Simulation summary

compound & symmetry & case & theory & calculated smallest direct gap [eV] \\
\hline
Cs3Rb3Cl3IBr2 & Cmm2 & - & HSE06 & 5.504 \\
wulfenite (PbMoO4) & - & (001) facet, 12.0 Å film & B3LYP & 4.228 \\